Simulation summary

| Crystal | Space group | Case | Functional | Result |
|---|---|---|---|---|
| TiFeTe | F-43m | - | HSE06 | unit cell dimension a 5.797 angstrom |
| Rb$_2$TeO$_4$ (rubidium tellurate) | I4/mmm | nitrogen substitutional on oxygen (next to 2 Te), site fraction 1/20 | DSH | calculated maximum gap around the Fermi energy 4.090 eV; calculated highest occupied to lowest unoccupied eigenvalue gap 4.090 eV; net spin magnetic moment per cell 1 μB; highest spin moment of any atom 0.778 μB |